First-principles data

At the PBEsol level, BaPtBiO6 (P312, #149) shows an E_f of -1.3 eV atom⁻¹.